Computed values

A top Ca atom (originally bonded to 7 F) carrying 1 I (the surface has 1 F fewer) on (111) CaF2 surface (1.52 nm² cell) was studied in r²SCAN+rVV10, where its Bader charge q of the calcium atom equals 1.67 e, its outward displacement of the Ca atom equals 0.01 Å, its length of the shortest bond between Ca and a surface atom equals 2.29 Å and its residual coordination number of the Ca atom to the surface equals 6.
A Zn atom (bonded to 4 O at 1.91 to 1.96 Å) in amorphous oxide with a metal composition of In:Ga:Zn = 3:1:1 (defect-free, quenched sample 6) was studied in r²SCAN with semicore states (remark: such values missed their lab check; a learned potential made the glass), where its ⁶⁷Zn quadrupolar coupling constant C_Q equals -13.4 MHz.